gaseous Sb(SMe)3 by PBE0-D3(BJ) → distance from the central Sb to the ligand S atom 2.416 Å, intrinsic atomic orbital partial charge on the central antimony 0.66 e, Bader partial charge on the Sb centre 1.14 e
gaseous SbS2, name: antimony disulfide by ωB97X-D3(BJ) → distance from central Sb to ligand S 2.205 Å, angle S-Sb-S 125 degrees
gaseous Sb(SH)2, name: bis(sulfanyl)antimony by ωB97X-D3(BJ) → distance from central Sb to ligand S 2.391 Å, angle S-Sb-S 91 degrees